| formula | space group | method | elastic shear modulus [GPa] | modulus of elasticity in tension [GPa] |
|---|---|---|---|---|
| CsInSe2 | C2/c | r2SCAN+rVV10 | 7 | 17 |
| GaAl(BO₃)₂ | R-3, rhombohedral | r2SCAN | 134 | 334 |
| BiPdO₂ | P2₁/m, monoclinic | r2SCAN | 27 | 71 |
| Hg₂ScIn₃Sn₂S₁₂ | Imm2, orthorhombic | r2SCAN+rVV10 | 21 | 57 |
| AgGaTeS | Cc, monoclinic | r2SCAN+rVV10 | 18 | 49 |
| Ba₂FeO₄ | I4/mmm, tetragonal | r2SCAN | 47 | 123 |
| Hf₁₅Ge₁₆ | Cm, monoclinic | PBEsol | 65 | 167 |
| Rb2Ba6CuTa3Nb6O30 | P2/m | r2SCAN | 48 | 121 |